First-principles data

At the r2SCAN level, an In atom (bonded to 6 O at 2.09 to 2.33 Å) in a-In-Zn-O (cation ratio In:Zn = 5:1) (defect-free, quenched sample 6) (remark: such values missed their lab check, which had only other elements; a learned potential made the glass; the sign means little, as η is near 1) shows a C_Q(¹¹⁵In) of 180 MHz and an asymmetry parameter η of the electric field gradient tensor of 0.95.
At the LAK on r2SCAN geometries level, an In atom (bonded to 7 O; to 6 O without the defect; 2.94 Å from the defect) at interstitial H (charge -1; as a hydroxyl; nearest metals In at 2.6 Å, In at 2.6 Å, Ga at 2.8 Å, Ga at 2.9 Å and In at 2.9 Å) in a-In-Ga-O (cation ratio In:Ga = 2:1) (remark: such values missed their lab check, which had only other elements; a learned potential made the glass; it may ionize in a larger cell; metals trap two of the electrons, and in HSE06 such forms are almost never as stable as charge +1; includes a lasting rearrangement of the glass) shows a C_Q(¹¹⁵In) of -152 MHz.
At the HSE06 on r2SCAN geometries level, an In atom (bonded to 6 O at 2.07 to 2.61 Å) in amorphous In-Ga-Zn oxide (In:Ga:Zn = 4:1:1) (defect-free, quenched sample 6) (remark: such values missed their lab check, which had only other elements; a learned potential made the glass) shows a C_Q(¹¹⁵In) of -378 MHz.
At the r2SCAN level, an In atom (bonded to 5 O; 2.61 Å from the defect) at interstitial H (charge +1; as a hydroxyl; nearest metals In at 2.6 Å, In at 2.7 Å, In at 2.7 Å, Zn at 2.8 Å and In at 2.9 Å) in a-In-Zn-O (cation ratio In:Zn = 2:1) (remark: such values missed their lab check, which had only other elements; a learned potential made the glass; includes a lasting rearrangement of the glass) shows a C_Q(¹¹⁵In) of 147 MHz and an asymmetry parameter η of the electric field gradient tensor of 0.27.
At the HSE06 on r2SCAN geometries level, an In atom (bonded to 5 O and 1 H; to 5 O without the defect; 2.31 Å from the defect) at an O vacancy with one H 2.6 Å away (charge -1; as H on metal; the missing O was bonded to 3 In; the metals nearest to the vacant site are In at 1.6 Å, In at 2.2 Å, In at 2.5 Å, In at 2.8 Å and Ga at 3.0 Å) in a-In-Ga-O (cation ratio In:Ga = 3:1) (remark: such values missed their lab check, which had only other elements; a learned potential made the glass; it may ionize in a larger cell; metals trap two of the electrons, and in HSE06 such forms are almost never as stable as charge +1) shows a C_Q(¹¹⁵In) of 311 MHz.
At the HSE06 on r2SCAN geometries level, an In atom (bonded to 6 O at 2.11 to 2.30 Å) in amorphous oxide with a metal composition of In:Ga:Zn = 5:1:3 (defect-free, quenched sample 6) (remark: such values missed their lab check, which had only other elements; a learned potential made the glass) shows a C_Q(¹¹⁵In) of 180 MHz.
According to LAK on r2SCAN geometries, an In atom (neighbours O at 2.06, 2.19, 2.24 and 2.32 Å; H at 1.73 Å; nearest metal Zn at 2.94 Å; 1.73 Å from the defect) at an O vacancy with one H 4.3 Å away (charge +1; as H on metal; the missing O was bonded to 3 Ga and 1 Zn; the metals nearest to the vacant site are Ga at 2.1 Å, Zn at 2.2 Å, Ga at 2.4 Å, Ga at 2.5 Å and Ga at 3.1 Å) in low-density amorphous structure of InGaZnO₄ at 5.53 grams per cubic centimetre (remark: such values missed their lab check, which had only other elements; a learned potential made the glass; the structure isn't a minimum in HSE06) has a C_Q(¹¹⁵In) of -314 MHz and an asymmetry parameter η of the electric field gradient tensor of 0.61.
At the HSE06 on r2SCAN geometries level, an In atom (bonded to 6 O; 2.61 Å from the defect) at interstitial H (charge -1; as a hydroxyl; nearest metals In at 2.6 Å, In at 2.7 Å, In at 2.7 Å, In at 2.8 Å and In at 2.9 Å) in In₂O₃ with an amorphous structure (remark: such values missed their lab check, which had only other elements; a learned potential made the glass; it may ionize in a larger cell; metals trap two of the electrons, and in HSE06 such forms are almost never as stable as charge +1; includes a lasting rearrangement of the glass) shows a C_Q(¹¹⁵In) of 255 MHz.